DFT results

* I-42m Zr3GeO8(101) on F-43m SiGe(110): r2SCAN+rVV10 work of separation per unit area 1.67 J m-2, minimum interfacial distance 1.65 Å, interface dipole barrier -0.669 eV
* hexagonal NbB2(0001) grown on trigonal Ta2C(0001): r2SCAN+rVV10 work of separation per unit area 6.93 J m-2, minimum interfacial distance 2.42 Å, contact potential difference V_CPD 1.36 eV
* stannite Cu2HgSiTe4 [I-42m, No. 121], (001)-oriented surface: r2SCAN+rVV10 ionization potential 4.8 eV
* tetragonal GeO2(100)/trigonal Ge2Sb2Te5(0001) heterojunction: r2SCAN+rVV10 with HSE06 band edges VBM of GeO2 relative to Ge2Sb2Te5 -3.80 eV, CBM of GeO2 relative to Ge2Sb2Te5 -0.382 eV